HSE06 hybrid DFT gives tetragonal ZrSc<sub>4</sub>O<sub>4</sub> [I4/m, No. 87] (remark: doubtful: it includes the strain energy of another functional's geometry) an energy of formation of -2.60 eV per atom.
PBE0 gives orthorhombic HgBe<sub>2</sub>SSe<sub>2</sub> [Cmc2<sub>1</sub>, No. 36] (remark: without LO-TO splitting) a top optical phonon of 533 cm⁻¹.
r2SCAN+D3(BJ) gives rhombohedral ordered CdS<sub>0.25</sub>Se<sub>0.75</sub> [R3m, No. 160] (ε<sub>biax</sub> = +2% in the (0001) plane) a volume of 28.1 Å³ per atom.
DFT (PBEsol) predicts that Hf2SnSiO8 [Cmm2] has a hole mass (harmonic mean over directions) of 1.926 m_e, a shear modulus (Hill average) of 115.7 GPa, a Young's modulus (Hill average) of 297.1 GPa, a Poisson's ratio (Hill average) of 0.284 and a longitudinal speed of sound in a polycrystal of 6.983 km/s.